DFT results

An O atom (bonded to 2 In and 1 Ga; 3.93 Å from the defect) at an O vacancy holding two H (charge 0; as two H on metals; the missing O was bonded to 1 Ga and 2 Zn; nearest metals Zn at 1.5 Å, Zn at 2.7 Å, Zn at 2.8 Å, Zn at 3.5 Å and Ga at 3.5 Å) in amorphous InGaZnO4 was studied in DFT (r2SCAN) (remark: such values missed their lab check; a learned potential made the glass; the structure isn't a minimum in HSE06; includes a lasting rearrangement of the glass), where its nuclear quadrupole coupling constant C_Q of ¹⁷O equals 5.34 MHz and its EFG asymmetry parameter η equals 0.27.